DFT results

When CeY3Rh4P4 (C2) is calculated with DFT-PBEsol, the energy of formation is -1.30 eV per atom.